Calculated properties

Within DFT-HSE06, C2 Sb2 Ti3 V1 [P3m1] is found to have a calculated band gap of 0.00 eV. Within DFT (LDA), a neutral Y vacancy (site 2 of 2) in Y3Cu4Si2 [C2/m] (27-atom cell, from the pure elements) (remark: doubtful: it includes the strain energy of another functional's geometry) is found to have a formation energy E_f of 4.64 eV. Within AM05, Hf substituting for W in WAl5 [P6322] (1 in 6) (remark: doubtful: it includes the strain energy of another functional's geometry) is found to have an energy of substitution of 0.01 eV. Within HSE12s, Fe5Pt4Pd [P2/m] is found to have a calculated band gap of 0.00 eV. A (010)-oriented surface of Ga2 Ir1 Sr2 [C2/m] (6.5 Å thick layer) was studied in HISS, where its calculated band gap equals 0.00 eV. A (11-20)-oriented surface of Ba1 O6 Ru1 V1 [P312] (5.1 Å thick layer) was studied in r2SCAN+D3(BJ)-ATM (remark: not the ground state), where its electron affinity equals 4.59 eV. Within r2SCAN+D3(BJ)-ATM+SOC, Se_Te in ordered Cd0.5Zn0.5S0.75Te0.25 [R3m] (1 out of 4) is found to have an energy of substitution of -0.86 eV. An isolated sheet of S1 Si1 [Cmc21] (1 ML) was studied in MS-B86bl, where its electron affinity equals 4.39 eV. MgAg2SiTe2S2 [C2] was studied in DFT-PBEsol (remark: doubtful), where its hole conductivity effective mass (directional harmonic mean) equals 0.427 m₀. Within DFT-PBEsol, a film with its surfaces parallel to the (10-10) planes of Br6 Na1 Rb2 Rh1 (thickness ≈ 13 Å, indices referred to the ordered cell) is found to have an electron affinity of 3.63 eV. A neutral Ca vacancy in CaCu4In [F-43m] (24-atom cell) was studied in r2SCAN+SOC, where its DOS within ~0.4 eV of E_F equals 0.463 states/eV per atom. Within DFT-HSE06, a (0001)-oriented surface of Ga4 Ir2 Sc1 [R-3m] (13.8 Å thick layer) (remark: doubtful: it includes the strain energy of another functional's geometry) is found to have an E_surf of 1.47 J/m2. Ag_W^0 in Ag1 W3 [Pm-3m] (32-site supercell) was studied in DFT-PBEsol, where its DOS within ~0.4 eV of E_F equals 0.595 states/eV per atom. Within r2SCAN+rVV10, the (100) surface of Hf2CoSn [P21/m] (10.9 Å film) is found to have a DOS within ~0.2 eV of E_F of 0.695 states/eV per atom. Within SevenNet-0 (machine-learned potential), a (11-20)-oriented surface of C1 Hf2 N4 [P-3m1] (8.8 Å thick layer) is found to have an E_surf of 1.20 J/m2. N1 Ta1 V1 [Cm] was studied in MACE-MPA-0 (machine-learned potential), where its formation energy per atom equals -0.86 eV/atom. Ga_Ge (next to 1 C) in ordered Ge2.5Si4.5C [Pmm2] (1 out of 20) was studied in DFT-HSE06, where its DOS within ~0.4 eV of E_F equals 0.059 states/eV per atom. Within DFT-PBEsol, a (100)-oriented surface of Ag1 Cu9 [C2/m] (8.1 Å thick layer) is found to have an E_surf of 1.91 J/m2. Within DFT-HSE06, a (100)-oriented surface of Pd1 Rh2 Si2 [P4/mbm] (13.8 Å thick layer) (remark: doubtful: it includes the strain energy of another functional's geometry) is found to have an E_surf of 2.20 J/m2. Cu substituting for Ni in ZrFeNi4 [F-43m] (1 in 16) was studied in r2SCAN+rVV10, where its DOS within ~0.4 eV of E_F equals 0.825 states/eV per atom, its spin polarization near E_F equals -52.31 %, its net spin magnetisation per cell equals 15.85 μ_B and its largest atomic spin magnetic moment equals 3.163 μ_B. Within DFT-r2SCAN, Zr_Sc in Pt2 Sc1 Si2 [P4/nmm] (1 out of 8) is found to have a lattice constant a of 3.898 Å, a lattice constant c of 10.61 Å, a mean dopant–neighbour distance over the 16 closest atoms of 3.150 Å and a relative change in volume per atom of -0.241 %. C_O (site 1 of 2) in O1 Zr4 [R-3] (1 out of 6) was studied in DFT-r2SCAN, where its energy of substitution equals 4.04 eV. N substituting for S in CuMn2S4 [Fd-3m] (6.25% N) was studied in DFT-HSE06, where its net spin magnetisation per cell equals 27 μ_B and its largest atomic spin magnetic moment equals 3.672 μ_B. Within MACE-MPA-0+D3(BJ) (machine-learned potential), CdZn4S3Te2 [Imm2] is found to have a bulk modulus B_0 of 60 GPa.